Relaxed structures from a DFT study of a Ga vacancy near the interface of SiO2 on GaN(1-100)

They can include metastable forms and reference structures, such as a clean host or a free molecule. Learned potentials proposed many of the starting structures, and made any amorphous part.

A periodic cell (Ga79H4N80O70Si35, charge +4, net moment 1 μB), relaxed in HSE06:
268
Lattice="12.7344 0 0 0 10.3688 0 -0.7418 0.9081 25.2844" pbc="T T T"
N 10.847 4.624 0.251
Ga 10.885 2.697 0.503
N 1.442 4.798 0.458
Ga 12.502 5.759 0.491
Ga 1.41 2.834 0.627
N 7.71 4.646 0.621
N 4.566 4.871 0.624
Ga 7.73 8.049 0.647
Ga 10.923 7.991 0.633
Ga 1.471 8.136 0.581
N 10.845 9.906 0.627
N 1.496 10.088 0.568
Ga 4.602 2.919 0.768
Ga 4.579 8.096 0.764
N 4.623 10.048 0.787
Ga 7.724 2.731 0.863
N 7.689 10.01 0.85
Ga 12.536 0.228 1.381
Ga 9.354 5.383 1.392
N 12.513 2.216 1.517
Ga 2.959 5.54 1.533
N 12.581 7.411 1.525
Ga 6.182 5.457 1.597
N 9.364 7.312 1.569
Ga 9.319 0.224 1.668
Ga 3.01 0.337 1.65
N 9.402 2.159 1.663
N 2.972 2.289 1.659
N 6.173 7.397 1.664
N 2.941 7.466 1.671
Ga 6.152 0.297 1.788
N 6.124 2.239 1.801
N 9.131 4.683 3.227
N 12.582 10.059 3.325
Ga 12.515 2.3 3.382
N 2.967 4.841 3.405
Ga 9.376 7.952 3.431
Ga 12.544 8.01 3.374
Ga 9.353 2.752 3.466
Ga 2.982 2.874 3.473
N 6.17 4.821 3.46
Ga 6.179 8.033 3.488
Ga 3.004 8.093 3.467
N 9.299 9.935 3.466
N 3.002 10.031 3.474
Ga 6.158 2.868 3.572
N 6.15 9.978 3.576
N 12.161 4.906 3.827
Ga 10.932 10.363 4.341
Ga 1.419 0.227 4.383
Ga 7.759 0.238 4.43
Ga 4.57 0.283 4.448
N 10.926 2.103 4.374
N 1.374 2.229 4.388
N 4.541 2.241 4.442
N 7.774 2.201 4.441
Ga 4.613 5.477 4.373
Ga 7.757 5.467 4.378
N 4.562 7.414 4.419
N 7.779 7.385 4.404
N 1.394 7.455 4.414
N 10.992 7.659 4.378
N 11.328 5.16 4.497
Ga 1.701 5.615 4.539
Ga 10.935 2.282 6.234
Ga 1.389 2.835 6.233
N 1.402 4.816 6.229
N 4.576 4.813 6.212
N 7.785 4.801 6.216
Ga 7.748 8.046 6.231
Ga 10.971 8.033 6.216
N 1.399 10.014 6.226
Ga 4.569 2.85 6.269
Ga 7.761 2.832 6.261
Ga 1.418 8.09 6.273
Ga 4.572 8.052 6.266
N 4.558 9.998 6.264
N 7.753 9.98 6.262
N 10.959 10.054 6.272
Ga 2.99 0.272 7.199
Ga 6.152 0.259 7.184
N -0.186 2.219 7.168
N 2.964 2.229 7.154
N 6.172 2.221 7.166
N 9.338 2.202 7.2
Ga 6.137 5.45 7.172
Ga 3.066 5.463 7.219
N -0.173 7.44 7.223
N 2.975 7.405 7.207
N 6.168 7.393 7.168
N 9.38 7.414 7.169
Ga -0.149 10.579 7.223
Ga 9.31 10.566 7.216
Ga 0.133 5.604 7.388
Ga 9.043 5.579 7.371
Ga -0.215 2.836 9.03
Ga 2.978 2.843 9.008
Ga 6.171 2.848 9.019
N -0.214 4.803 9.02
N 2.971 4.808 9.003
N 6.183 4.809 8.992
N 9.368 4.794 9.024
Ga 6.154 8.034 9.034
N -0.188 9.993 9.031
N 2.968 9.991 9.005
N 6.156 9.981 8.99
N 9.357 9.991 9.027
Ga 9.346 2.834 9.066
Ga 2.979 8.051 9.101
Ga 9.387 8.054 9.06
Ga -0.163 8.065 9.151
N 1.379 2.197 9.877
N 4.577 2.196 9.882
Ga 4.582 5.457 9.934
N 7.778 7.364 9.873
Ga 7.729 10.639 9.925
N 7.747 2.227 9.964
N 10.941 2.223 9.953
Ga 7.738 5.419 10.022
Ga 10.937 5.448 10.014
Ga 1.425 5.479 10.006
N 4.568 7.402 9.993
N 10.967 7.388 9.976
Ga 1.408 10.6 9.997
Ga 4.566 10.603 9.951
Ga 10.952 10.63 9.964
N 1.419 7.415 10.096
Ga 4.561 2.845 11.708
Ga 1.384 2.868 11.688
N 4.569 4.803 11.708
Ga 7.777 8.042 11.69
N 4.54 9.959 11.748
N 7.727 9.984 11.699
Ga 10.949 2.857 11.83
N 1.369 4.83 11.761
N 7.784 4.772 11.823
N 10.914 4.804 11.82
Ga 10.968 8.017 11.837
N 1.394 9.938 11.792
N 10.954 9.963 11.751
Ga 7.712 2.831 11.862
Ga 4.582 8.029 11.896
Ga 1.433 8.027 12.103
N 2.957 2.222 12.541
N -0.159 2.152 12.631
N 6.257 7.329 12.627
Ga 9.33 10.586 12.641
N 6.094 2.135 12.738
N 9.343 2.15 12.66
Ga 3 5.413 12.714
Ga 6.146 5.379 12.713
N 9.325 7.419 12.667
Ga 6.138 10.545 12.712
Ga -0.196 10.556 12.741
Ga -0.209 5.376 12.804
Ga 9.34 5.443 12.849
Ga 2.976 10.617 12.766
N -0.233 7.325 12.928
N 3.104 7.366 13.128
H 9.37 2.432 13.642
Si 2.896 2.849 14.201
O 2.882 4.432 14.187
O 5.986 4.388 14.207
O 6.095 9.52 14.207
O 9.162 9.762 14.215
H 2.905 10.253 14.239
Si 0.035 2.756 14.285
O -0.191 4.334 14.276
Si 6.375 7.954 14.29
Si 9.219 8.172 14.293
O -0.221 9.604 14.286
Si 5.76 2.819 14.364
O 9.404 4.951 14.578
Si 12.157 8.072 14.555
O 1.506 2.281 14.795
O 4.276 2.329 14.832
O 5.212 7.046 14.943
Si 3.641 7.467 14.946
O 7.832 7.581 14.904
O 10.612 7.732 14.943
O 11.639 1.913 15.054
O 6.679 2.111 15.438
O 3.711 8.901 15.716
O 0.178 7.369 15.772
O 2.855 6.426 15.878
Si 9.307 4.662 16.163
Si 11.329 2.263 16.605
O 10.337 3.501 16.594
O 7.861 4.085 16.552
Si 7.243 2.643 16.858
O 8.203 1.408 17.17
O 9.576 5.881 17.174
O -0.021 2.706 17.286
Si 3.889 9.148 17.332
O 10.744 0.981 17.378
Si 0.091 7.567 17.398
Si 2.772 6.392 17.517
O 0.389 9.141 17.597
O 2.782 10.275 17.672
O 1.228 6.564 17.956
O 3.608 7.693 17.997
O 5.275 9.606 18.047
O 6.247 2.882 18.083
Si 9.346 1.008 18.189
O 3.403 5.077 18.2
O 11.451 7.269 18.163
Si 1.422 9.979 18.496
Si 10.085 6.514 18.559
Si 0.395 2.487 18.83
O 9.06 9.956 18.816
O 0.791 0.954 19.073
O 1.588 3.471 19.131
O 8.91 7.455 19.133
O 9.406 2.153 19.329
O 4.091 2.755 19.384
Si 3.063 3.985 19.356
Si 5.673 2.511 19.534
Si 5.616 9.812 19.643
O 1.805 9.019 19.714
O 11.922 2.872 19.811
O 10.397 5.515 19.823
Si 8.539 8.843 19.837
O 5.995 0.987 19.91
O 6.937 8.957 20.073
Si 10.555 2.341 20.444
O 4.31 9.485 20.569
O 6.305 3.408 20.743
O 3.106 4.606 20.845
Si 2.891 8.743 20.845
O 3.206 7.181 20.918
O 8.099 5.323 21.047
O 10.823 0.898 21.098
Si 9.687 5.029 21.183
O 5.42 5.833 21.242
O 9.415 9.011 21.221
O 10.002 3.47 21.458
Si 6.638 4.792 21.479
Si 3.818 5.854 21.517
O 12.047 8.937 21.792
Si 10.683 9.835 21.801
O 2.056 9.121 22.183
O 10.258 5.764 22.57
Si 0.572 9.261 22.781
O 6.749 4.739 23.122
O 3.439 5.787 23.119
O 0.282 10.843 23.135
O 10.487 10.222 23.38
O 2.63 0.938 23.796
O 5.424 11.101 23.849
O 8.215 11.056 23.784
O 8.234 6.766 23.91
Si 9.792 6.394 23.953
O 5.595 6.876 24.109
Si 9.755 0.99 24.225
Si 1.101 1.323 24.193
Si 6.877 5.93 24.17
O 0.519 8.411 24.181
O 10.174 2.533 24.308
O 0.768 2.877 24.328
Si 4.01 6.647 24.333
Si 4.033 1.341 24.446
H 7.025 8.769 24.421
Si 6.86 1.196 24.479
O 4.081 2.931 24.526
O 10.645 7.697 24.468
O 3.427 8.113 24.53
O 6.97 2.765 24.602
H 1.022 5.861 24.78

A periodic cell (Ga79H4N80O70Si35, charge +3), relaxed in HSE06:
268
Lattice="12.7344 0 0 0 10.3688 0 -0.7418 0.9081 25.2844" pbc="T T T"
N 10.837 4.615 0.271
Ga 10.875 2.691 0.518
N 1.432 4.793 0.475
Ga 12.476 5.733 0.537
Ga 1.407 2.83 0.639
N 7.712 4.642 0.625
N 4.564 4.865 0.628
Ga 1.461 8.126 0.587
N 10.844 9.893 0.635
N 1.491 10.082 0.572
Ga 7.737 8.032 0.663
Ga 10.909 7.974 0.658
Ga 4.608 2.912 0.778
Ga 4.58 8.085 0.774
N 4.621 10.041 0.796
Ga 7.734 2.732 0.88
N 7.688 9.999 0.861
Ga 12.531 0.225 1.394
N 12.512 2.21 1.524
Ga 9.35 5.34 1.526
Ga 2.957 5.531 1.542
N 12.581 7.402 1.536
Ga 6.191 5.439 1.615
N 9.353 7.3 1.579
Ga 9.317 0.222 1.687
Ga 3.007 0.329 1.657
N 9.404 2.146 1.674
N 2.972 2.282 1.664
N 6.169 7.385 1.67
N 2.937 7.46 1.673
Ga 6.155 0.291 1.799
N 6.124 2.231 1.808
N 9.272 4.725 3.318
N 12.583 10.047 3.325
Ga 12.498 2.328 3.389
N 2.954 4.837 3.411
Ga 9.377 7.923 3.441
Ga 12.543 8.008 3.382
Ga 9.344 2.849 3.46
Ga 2.98 2.871 3.477
N 6.157 4.819 3.473
Ga 6.186 8.016 3.496
Ga 3 8.082 3.472
N 9.295 9.914 3.473
N 2.997 10.023 3.479
Ga 6.166 2.874 3.577
N 6.149 9.965 3.584
N 12.26 4.896 3.816
Ga 7.835 5.422 4.323
Ga 10.925 10.364 4.335
Ga 1.41 0.228 4.376
Ga 7.765 0.24 4.426
Ga 4.57 0.277 4.445
N 10.915 2.079 4.369
N 1.368 2.228 4.388
N 4.538 2.234 4.444
N 7.774 2.191 4.444
Ga 4.607 5.471 4.372
N 1.393 7.446 4.418
N 4.557 7.409 4.423
N 7.775 7.365 4.407
N 10.998 7.673 4.385
N 11.394 5.128 4.469
Ga 1.641 5.589 4.513
Ga 10.929 2.283 6.216
Ga 1.385 2.833 6.23
Ga 7.76 2.83 6.249
N 1.404 4.812 6.236
N 4.57 4.808 6.216
N 7.777 4.793 6.215
Ga 7.746 8.033 6.215
Ga 10.969 8.028 6.212
N 1.396 10.01 6.225
Ga 4.568 2.846 6.264
Ga 4.571 8.046 6.262
Ga 1.416 8.084 6.265
N 4.556 9.993 6.267
N 7.752 9.97 6.264
N 10.956 10.048 6.278
Ga 2.986 0.268 7.191
N -0.193 2.218 7.167
N 2.961 2.224 7.154
N 6.169 2.215 7.167
N 9.337 2.198 7.2
Ga 6.143 5.443 7.153
Ga 3.059 5.46 7.208
N -0.172 7.437 7.228
N 2.972 7.404 7.211
N 6.165 7.389 7.169
N 9.38 7.406 7.171
Ga -0.156 10.578 7.214
Ga 6.154 10.623 7.175
Ga 9.309 10.562 7.208
Ga 9.041 5.568 7.349
Ga 0.125 5.598 7.375
Ga -0.219 2.836 9.019
Ga 2.976 2.843 8.999
Ga 6.169 2.848 9.008
N -0.216 4.804 9.017
N 2.969 4.808 9.002
N 6.18 4.808 8.988
N 9.367 4.794 9.019
Ga 6.153 8.031 9.023
Ga 9.384 8.05 9.047
N -0.189 9.992 9.03
N 2.965 9.99 9.005
N 6.154 9.979 8.989
N 9.355 9.988 9.026
Ga 9.345 2.833 9.054
Ga 2.977 8.049 9.092
Ga -0.165 8.063 9.141
N 1.376 2.198 9.874
N 4.575 2.197 9.881
Ga 4.582 5.456 9.923
N 7.776 7.364 9.873
Ga 4.565 10.603 9.941
Ga 7.727 10.638 9.916
N 7.746 2.226 9.961
N 10.939 2.222 9.951
Ga 7.738 5.417 10.008
Ga 10.933 5.447 10.003
Ga 1.422 5.478 9.996
N 4.566 7.402 9.992
N 10.965 7.388 9.975
Ga 1.406 10.6 9.987
Ga 10.95 10.629 9.955
N 1.417 7.415 10.098
Ga 4.56 2.847 11.7
Ga 1.383 2.87 11.678
N 4.568 4.806 11.703
Ga 7.775 8.044 11.68
N 4.539 9.962 11.745
N 7.726 9.986 11.696
N 10.953 9.964 11.748
Ga 10.947 2.858 11.82
N 1.366 4.832 11.757
N 7.784 4.775 11.818
N 10.912 4.805 11.816
Ga 10.965 8.018 11.827
N 1.393 9.94 11.788
Ga 7.711 2.833 11.851
Ga 4.582 8.031 11.885
Ga 1.43 8.027 12.088
N 2.955 2.226 12.537
N -0.161 2.154 12.628
N 6.256 7.332 12.624
Ga 9.328 10.588 12.632
N 6.094 2.139 12.736
N 9.341 2.153 12.656
Ga 2.999 5.415 12.704
Ga 6.146 5.381 12.702
N 9.323 7.423 12.664
Ga 6.137 10.547 12.703
Ga -0.197 10.556 12.733
Ga -0.211 5.377 12.795
Ga 9.339 5.446 12.841
Ga 2.974 10.62 12.757
N -0.235 7.327 12.925
N 3.104 7.369 13.124
H 9.368 2.433 13.639
Si 2.896 2.854 14.193
O 2.881 4.437 14.181
O 5.985 4.395 14.202
O 6.095 9.526 14.204
O 9.162 9.767 14.21
H 2.903 10.263 14.232
Si 0.035 2.758 14.277
O -0.194 4.336 14.272
Si 6.374 7.959 14.284
Si 9.218 8.176 14.285
O -0.222 9.607 14.283
Si 5.759 2.826 14.358
Si 12.155 8.074 14.547
O 9.409 4.97 14.578
O 1.506 2.288 14.793
O 4.274 2.336 14.828
O 5.212 7.055 14.943
Si 3.64 7.472 14.935
O 7.832 7.588 14.902
O 10.61 7.739 14.942
O 11.645 1.913 15.053
O 6.674 2.127 15.443
O 3.706 8.906 15.709
O 0.173 7.371 15.768
O 2.854 6.432 15.871
Si 9.314 4.672 16.161
O 7.862 4.105 16.547
Si 11.33 2.265 16.602
O 10.333 3.498 16.582
Si 7.242 2.664 16.857
O 8.205 1.432 17.17
O 9.594 5.877 17.186
O -0.025 2.71 17.288
Si 3.891 9.152 17.323
O 10.742 0.984 17.375
Si 0.092 7.572 17.394
Si 2.775 6.397 17.509
O 0.395 9.145 17.588
O 2.785 10.28 17.668
O 1.232 6.568 17.949
O 3.613 7.696 17.988
O 5.278 9.61 18.036
O 6.252 2.908 18.087
Si 9.345 1.024 18.19
O 3.405 5.081 18.191
O 11.458 7.277 18.169
Si 1.426 9.979 18.493
Si 10.092 6.522 18.571
Si 0.399 2.489 18.83
O 9.046 9.974 18.813
O 0.792 0.953 19.068
O 1.6 3.466 19.119
O 8.913 7.471 19.121
O 9.416 2.173 19.325
O 4.103 2.773 19.394
Si 3.067 3.997 19.356
Si 5.685 2.526 19.539
Si 5.619 9.821 19.633
O 1.813 9.012 19.703
O 11.932 2.879 19.816
O 10.403 5.539 19.845
Si 8.54 8.854 19.835
O 6.005 0.996 19.89
O 6.936 8.962 20.066
Si 10.561 2.353 20.448
O 4.308 9.506 20.555
O 6.322 3.407 20.752
O 3.092 4.63 20.837
Si 2.896 8.754 20.844
O 3.229 7.198 20.924
O 8.104 5.327 21.049
O 10.823 0.903 21.085
Si 9.692 5.044 21.209
O 5.421 5.82 21.242
O 9.419 9.022 21.212
O 10.011 3.481 21.46
Si 6.647 4.793 21.497
Si 3.822 5.861 21.527
O 12.052 8.952 21.786
Si 10.685 9.844 21.804
O 2.055 9.141 22.17
O 10.257 5.765 22.596
Si 0.573 9.277 22.783
O 6.758 4.736 23.132
O 3.434 5.789 23.122
O 0.283 10.86 23.129
O 10.484 10.231 23.375
O 2.628 0.929 23.805
O 8.212 11.053 23.795
O 8.23 6.766 23.898
O 5.421 11.096 23.857
Si 9.783 6.389 23.99
O 5.593 6.862 24.098
Si 9.751 0.985 24.243
Si 1.101 1.322 24.206
Si 6.883 5.927 24.192
O 0.529 8.427 24.174
O 10.174 2.526 24.317
O 0.774 2.877 24.336
Si 4.013 6.641 24.345
H 7.006 8.765 24.433
Si 6.857 1.188 24.498
Si 4.031 1.333 24.459
O 4.07 2.924 24.53
O 10.645 7.693 24.487
O 3.43 8.107 24.532
O 6.956 2.758 24.617
H 0.998 5.865 24.794

A periodic cell (Ga79H4N80O70Si35, charge +2, net moment 1 μB), relaxed in HSE06:
268
Lattice="12.7344 0 0 0 10.3688 0 -0.7418 0.9081 25.2844" pbc="T T T"
N 10.836 4.62 0.278
Ga 10.877 2.694 0.537
N 1.428 4.798 0.493
N 7.706 4.644 0.626
N 4.563 4.87 0.636
Ga 12.471 5.735 0.566
Ga 1.458 8.132 0.6
N 10.846 9.901 0.646
N 1.486 10.09 0.586
Ga 1.405 2.834 0.662
Ga 7.734 8.036 0.676
Ga 10.91 7.982 0.672
Ga 4.608 2.916 0.794
Ga 4.579 8.087 0.79
N 4.622 10.044 0.809
Ga 7.737 2.736 0.899
N 7.69 10.003 0.875
Ga 12.528 0.232 1.43
N 12.51 2.216 1.545
Ga 9.339 5.349 1.531
N 12.58 7.413 1.541
Ga 6.19 5.44 1.635
Ga 2.956 5.533 1.564
N 9.352 7.309 1.583
Ga 9.321 0.222 1.709
Ga 3.006 0.331 1.676
N 9.407 2.145 1.687
N 2.974 2.284 1.676
N 6.168 7.386 1.679
N 2.936 7.463 1.679
Ga 6.155 0.293 1.817
N 6.125 2.234 1.819
N 9.249 4.72 3.303
N 12.568 10.048 3.345
Ga 12.496 2.383 3.414
N 2.955 4.837 3.422
Ga 12.535 8.013 3.402
Ga 2.981 2.873 3.494
Ga 9.345 2.854 3.477
N 6.153 4.819 3.484
Ga 9.389 7.924 3.459
Ga 6.187 8.013 3.513
Ga 2.993 8.077 3.489
N 9.315 9.922 3.494
N 2.993 10.021 3.489
Ga 6.168 2.874 3.593
N 6.151 9.964 3.593
N 12.323 4.891 3.66
N 11.444 5.154 4.294
Ga 7.84 5.42 4.343
Ga 1.401 0.225 4.39
Ga 7.77 0.232 4.443
N 10.922 2.129 4.412
N 1.371 2.223 4.395
N 7.775 2.184 4.449
Ga 4.603 5.467 4.393
N 1.391 7.44 4.42
N 4.556 7.407 4.426
N 7.779 7.365 4.411
N 11.002 7.601 4.38
Ga 10.925 10.437 4.378
Ga 4.569 0.274 4.458
N 4.54 2.23 4.451
Ga 1.617 5.574 4.52
Ga 1.381 2.838 6.24
N 1.365 4.807 6.238
N 4.566 4.81 6.233
N 7.803 4.789 6.222
Ga 7.766 8.009 6.236
Ga 10.971 8.007 6.208
N 1.385 9.995 6.23
Ga 10.934 2.553 6.252
Ga 4.567 2.85 6.274
Ga 7.765 2.833 6.258
Ga 4.568 8.035 6.271
Ga 1.391 8.054 6.283
N 4.555 9.985 6.273
N 7.763 9.96 6.273
N 10.957 10.001 6.269
N -0.193 2.208 7.175
N 2.96 2.214 7.154
N 6.171 2.207 7.166
N 9.344 2.195 7.204
Ga 6.177 5.437 7.155
Ga 3.009 5.452 7.204
N -0.186 7.398 7.221
N 2.968 7.397 7.21
N 6.165 7.383 7.167
N 9.386 7.377 7.163
Ga -0.186 10.584 7.196
Ga 2.976 10.625 7.187
Ga 6.161 10.613 7.173
Ga 9.342 10.573 7.189
Ga -0.135 5.486 7.263
Ga 9.26 5.472 7.253
Ga -0.218 2.833 9.025
Ga 2.973 2.836 8.996
Ga 6.172 2.841 9.005
N -0.211 4.791 9.03
N 2.967 4.796 8.999
N 6.18 4.798 8.988
N 9.365 4.782 9.026
Ga 6.155 8.02 9.017
Ga 9.384 8.022 9.019
N -0.192 9.972 9.016
N 2.965 9.979 9.003
N 6.153 9.97 8.989
N 9.358 9.972 9.012
Ga 9.346 2.83 9.058
Ga -0.169 8.03 9.106
Ga 2.972 8.037 9.086
N 1.378 2.182 9.875
N 4.576 2.187 9.877
Ga 4.579 5.445 9.906
N 7.775 7.359 9.868
Ga 4.564 10.594 9.932
Ga 7.736 10.623 9.901
Ga 10.951 10.609 9.94
N 7.745 2.212 9.96
N 10.94 2.202 9.955
Ga 7.754 5.41 9.973
Ga 10.935 5.423 9.997
Ga 1.4 5.466 9.96
N 4.564 7.393 9.989
N 10.963 7.37 9.968
Ga 1.396 10.584 9.971
N 1.414 7.406 10.094
Ga 4.56 2.841 11.689
Ga 1.384 2.866 11.668
N 1.368 4.828 11.743
N 4.569 4.799 11.693
Ga 7.777 8.033 11.666
N 4.539 9.955 11.74
N 7.727 9.976 11.688
N 10.954 9.953 11.741
Ga 7.714 2.828 11.837
Ga 10.947 2.845 11.812
N 7.786 4.77 11.804
N 10.911 4.793 11.822
Ga 10.965 8.005 11.806
N 1.393 9.931 11.78
Ga 4.583 8.022 11.872
Ga 1.426 8.015 12.06
N 2.957 2.221 12.534
N -0.157 2.145 12.628
N 6.257 7.327 12.619
Ga 9.329 10.578 12.618
N 6.096 2.133 12.731
N 9.341 2.143 12.653
Ga 2.996 5.407 12.684
Ga 6.15 5.373 12.681
N 9.324 7.415 12.658
Ga -0.196 10.546 12.719
Ga 6.139 10.54 12.689
Ga 2.972 10.612 12.744
Ga -0.208 5.367 12.781
Ga 9.337 5.436 12.827
N -0.235 7.319 12.917
N 3.106 7.362 13.119
H 9.365 2.42 13.635
Si 2.9 2.852 14.184
O 2.888 4.435 14.171
O 5.99 4.394 14.192
O 6.097 9.523 14.198
O 9.166 9.762 14.203
H 2.901 10.264 14.222
Si 0.042 2.755 14.269
Si 5.761 2.825 14.345
O -0.187 4.333 14.269
Si 6.377 7.955 14.273
Si 9.221 8.17 14.273
O -0.225 9.604 14.278
Si 12.155 8.068 14.531
O 9.399 4.981 14.578
O 1.512 2.29 14.795
O 4.279 2.338 14.827
O 5.215 7.058 14.945
Si 3.641 7.466 14.918
O 7.833 7.588 14.897
O 10.611 7.734 14.938
O 11.653 1.916 15.059
O 6.678 2.135 15.439
O 3.7 8.899 15.703
O 0.173 7.371 15.76
O 2.859 6.429 15.866
Si 9.308 4.682 16.156
Si 11.329 2.277 16.598
O 10.326 3.506 16.578
O 7.858 4.117 16.557
Si 7.233 2.677 16.853
O 8.192 1.445 17.186
O 9.592 5.881 17.191
O -0.033 2.727 17.299
Si 3.892 9.148 17.313
O 10.737 0.999 17.375
Si 0.094 7.572 17.381
Si 2.777 6.398 17.5
O 0.398 9.146 17.584
O 2.789 10.279 17.665
O 1.233 6.57 17.942
O 3.614 7.695 17.987
O 5.279 9.609 18.029
O 6.233 2.921 18.077
Si 9.343 1.043 18.194
O 3.403 5.084 18.191
O 11.462 7.279 18.165
Si 1.429 9.979 18.487
Si 10.095 6.531 18.57
Si 0.398 2.492 18.834
O 9.05 9.994 18.824
O 0.793 0.954 19.059
O 1.602 3.465 19.125
O 8.919 7.488 19.118
O 9.421 2.194 19.326
O 4.102 2.787 19.416
Si 3.064 4.008 19.363
Si 5.686 2.537 19.536
Si 5.619 9.83 19.624
O 1.816 9.015 19.7
O 11.94 2.88 19.831
Si 8.544 8.868 19.838
O 6.008 1.004 19.875
O 10.404 5.554 19.85
O 6.938 8.973 20.062
Si 10.56 2.365 20.456
O 4.309 9.522 20.547
O 6.336 3.413 20.745
O 3.076 4.653 20.838
Si 2.897 8.77 20.847
O 3.241 7.217 20.938
O 8.103 5.341 21.048
O 10.812 0.914 21.091
Si 9.692 5.061 21.215
O 5.417 5.816 21.243
O 9.421 9.03 21.217
O 10.011 3.496 21.463
Si 6.65 4.798 21.5
Si 3.819 5.872 21.539
O 12.055 8.973 21.791
Si 10.683 9.857 21.815
O 2.055 9.168 22.166
O 10.257 5.779 22.6
Si 0.576 9.3 22.791
O 6.764 4.734 23.131
O 3.428 5.797 23.129
O 0.284 10.881 23.137
O 10.482 10.244 23.383
O 2.625 0.938 23.822
O 8.211 11.061 23.807
O 8.23 6.763 23.9
O 5.421 11.105 23.87
Si 9.786 6.395 24.002
O 5.592 6.857 24.086
Si 1.097 1.332 24.228
Si 6.881 5.924 24.198
O 0.538 8.448 24.176
Si 9.751 0.994 24.261
O 10.171 2.537 24.326
O 0.772 2.889 24.352
Si 4.013 6.645 24.357
H 6.993 8.769 24.445
Si 6.858 1.195 24.517
Si 4.03 1.339 24.478
O 4.069 2.93 24.542
O 10.644 7.699 24.495
O 3.441 8.116 24.537
O 6.956 2.765 24.631
H 0.993 5.869 24.812
